Crystal & Symmetry & Theory & Result \\
\hline
GaCa$_2$GeN & P2$_1$/m & r²SCAN & elastic constant C$_{46}$ 7.8 GPa \\
copper chromium oxide (Cu$_6$CrO$_8$) & Fm$\bar{3}$m & r2SCAN+U & copper electric field gradient (V$_{zz}$) 3.17 ×10²¹ V/m²; copper electric field gradient (EFG) asymmetry parameter 0.70; unsigned quadrupole coupling constant (QCC) of Cu 16.9 MHz; highest Cu NQR frequency 9.10 MHz; chromium electric field gradient (V$_{zz}$) 0.44 ×10²¹ V/m²; chromium electric field gradient (EFG) asymmetry parameter 0.65 \\
PtSn3S8 & R-3m & r2SCAN+rVV10 & average volume of platinum atoms by Bader partitioning 15.7 Å^3; average volume of tin atoms by Bader partitioning 14.4 Å^3; average volume of sulfur atoms by Bader partitioning 26.3 Å^3 \\
CaIrO$_3$ (calcium iridate) & R$\bar{3}$c & r²SCAN & density of states at the Fermi level with spin-orbit coupling 0.24 per eV per atom; E$_{coh}$ (SOC) 5.25 eV atom⁻¹ \\